Formula, Symmetry, System, Functional, Remark, Result
beta-Si3N4, P63/m, "interstitial Fe, charge +2, spin 2, about Ci symmetry, nucleus: Si with 4 N at 1.70 to 1.77 Å, 2.83 Å from the atom with the most spin, mean of 2 alike, the lower in isotropic coupling's size of 2 such", PBEsol on HSE06 geometries, the isotropic part lacks core polarization, isotropic ²⁹Si hyperfine coupling a 0.42 MHz; axial ²⁹Si hyperfine coupling b (A∥ = a + 2b) -0.60 MHz
cleavage of the Si–H bond in Si(OH)F₂-H by aqueous HF, -, "microsolvated by 3 extra waters, 1 mol/L etchant, associative route", DLPNO-CCSD(T)/CBS//B3LYP-D4 plus ωB97M-V/SMD solvation, this method missed its lab check; the change with temperature is unreliable, "log10 of the Eyring rate per bond in s⁻¹ (80 °C, 1 mol/L of etchant) 1.3"
methylated a-SiO₂ (SiOCH model) with 2.8 Si-CH₃ and 1.4 OH per nm², -, "reaction O-H* + Ta(NMe2)5 → O-Ta(NMe2)4* + HNMe2 (Ta(NMe2)5 = pentakis(dimethylamido)tantalum) at a full inhibitor layer of (dimethylamino)trimethylsilane (bound by SiMe3(NMe2) + H* → SiC3H9* + C2H7N; 0.7 per nm²), 1.45 nm² of surface per supercell", r2SCAN+rVV10, one patch of a glass that a learned potential made; the slab may have a lower form, reacting H-N distance at the transition state 1.37 Å; reacting Ta-O distance at the transition state 3.19 Å; reacting O-H distance at the transition state 1.15 Å; reacting Ta-N distance at the transition state 2.20 Å
rutile SnO2, P42/mnm, "vacancy of Sn, charge -2, spin 1, about Ci symmetry, nucleus: Sn with 6 O at 2.04 to 2.07 Å, 3.96 Å from the atom with the most spin, mean of 2 alike", HSE, this charge is never the stable one; the isotropic part lacks core polarization, isotropic ¹¹⁹Sn hyperfine coupling a 9.71 MHz; axial ¹¹⁹Sn hyperfine coupling b (A∥ = a + 2b) -0.23 MHz
bare TiN(100), -, "ordered monolayer of the carboxylic acid C13H10O2 (R-COOH → RCOO* + ½ H2, R = biphenyl-4-yl), 3.74 molecules per nm², 1 per cell", optB88-vdW on rev-vdW-DF2 geometries, not checked against measurements, "reaction energy per molecule (from the uncoated surface and the gas, negative if favourable) -3.27 eV"
"OH-terminated m-HfO₂(-111) (terminal OH: 2.3 nm⁻², bridging OH: 2.3 nm⁻²)", -, "intact adsorbed N2H4, surface coverage 0.76 nm⁻²", r2SCAN on r2SCAN+rVV10 geometries, -, shift of the vacuum level by the adsorbate (relative to the adsorbate-free surface) -0.53 eV
the reaction WO(C2H5)Cl3* → WO(C2H4)Cl3* + H* on W(110), -, -, harmonic transition-state theory on rev-vdW-DF2, this method missed its lab check on barriers, log10 of the forward rate constant in s⁻¹ (200 °C) 5.1; log10 of the forward rate constant in s⁻¹ (300 °C) 6.2; log10 of the forward rate constant in s⁻¹ (400 °C) 6.9
"silver (100) surface, bare before adsorption, with 12.0 × 10¹⁴ Cl atoms/cm² adsorbed", -, "removal of one surface atom as Ag(g), periodic surface cell, 1.33 nm² in area", r2SCAN+rVV10, "not checked against measurements; a rebuilt layer, which a real surface needn't reach; an upper bound", "removal energy (at the easiest site found, with any ligands taken from the surface) 3.08 eV"
the reaction O3* → O2* + O* on Ru(0001) precovered with 1.3 (EtCp) per nm², -, 1.59 nm² cell, r2SCAN+rVV10//rev-vdW-DF2, "the same calculation in rev-vdW-DF2 missed its lab check on clean surfaces' barriers; an adsorbed state may be short-lived; only a state on top of the layer, and a chemisorbed one may have been missed; no saddle, as the path falls straight to the products; a reactant or product has no intact minimum; further bonds break past the saddle", energy of the proposed path's top above the separately adsorbed products 1.16 eV
hexagonal GaN, -, "V_Ga-Hᵢ associate, charge +1, spin 3/2, about Cs symmetry, nucleus: Ga with 4 N at 1.93 to 1.95 Å, 1.94 Å from the atom with the most spin", PBEsol on HSE06 geometries, a state with opposed spins is lower; the ground state is unsure, quadrupole coupling eQVzz/h of ⁶⁹Ga 10.2 MHz; net spin on the atom (in its Voronoi cell) -0.001 electrons
aqueous reaction H2O2 + H15FOSi10 (SMILES O[Si]1(F)[SiH]2[SiH2][SiH]3[SiH2][SiH]([SiH2]2)[SiH2][SiH]1[SiH2]3) → H2O + H15FO2Si10 (SMILES O[Si]1(F)O[SiH]2[SiH2][SiH]3[SiH2][SiH]([SiH2]2)[SiH2][SiH]1[SiH2]3), -, "1 M undissociated species in pure water, implicit solvent only", DLPNO-CCSD(T)/CBS//B3LYP-D4 plus ωB97M-V/SMD solvation, checked against only a few measurements, Gibbs energy of reaction at 25 °C -524.1 kJ/mol
Al(CH₃CH(CH₂)CH₃)2I adsorbate on the aluminum-terminated (110) face of gamma-TiAl, -, -, optB88-vdW//rev-vdW-DF2, "the same calculation in rev-vdW-DF2 missed its lab check on binding energies; some starts fell apart, so it may be short-lived", harmonic free energy of adsorption at 10 Pa (200 °C) -0.09 eV; harmonic free energy of adsorption at 10 Pa (300 °C) 0.21 eV; harmonic free energy of adsorption at 10 Pa (400 °C) 0.52 eV